Formula & Case & Method & Remark & Transition-state Ni–C bond length for the bond being broken [Å] & Absolute value of the transition-state imaginary frequency, frozen slab [cm^-1] & net adsorbate charge at the transition state from Bader analysis [e] & ΔZPE‡ (forward) [eV] \\
\hline
decomposition of Ni(CH₂CHCH₂)₂* to Ni(CH₂CHCH₂)* + CH₂CHCH₂* on Cl-covered Ni/Si-terminated NiSi(111) at 5.2 Cl/nm² & surface cell area 1.16 nm² & rev-vdW-DF2 & the layer rearranges into a higher form than its reference, and a lower one may exist; the search may have missed a lower arrangement of the layer & 3.08 & 73 & -1.22 & -0.02 \\